Calculated properties

At the hybrid DFT (HSE06) level, cubic perovskite rubidium tantalate shows a calculated minimum direct band gap of 3.93 eV.

According to DFT (r2SCAN), tetragonal CoHf₂ (space group I4/mcm) (no spin) has a K_0 of 142 GPa.